First-principles data

| compound | space group | system | theory | remark | result |
|---|---|---|---|---|---|
| WCa2O5(001) surface | C2 | 16.1 Å thick | BLYP | - | computed smallest direct gap 3.683 eV |
| FeCo2(101) surface | I4/mcm | 3.4 Å thick | GGA-PBEsol | - | WF 4.4 eV |
| Al7AgLa2 | P-4m2 | Sn atom occupying an Al lattice site (Sn_Al) (site 2 of 5), on 1 of 28 sublattice sites | r²SCAN | - | density of states within about 0.4 eV of the Fermi energy 0.361 states/eV per atom |
| Ta3Ti3Si4 | C2 | In atom occupying a Si lattice site (In_Si) (site 3 of 3), on 1 of 12 sublattice sites | HSE06 | doubtful: it includes the strain energy of another functional's geometry | substitutional energy 2.9 eV |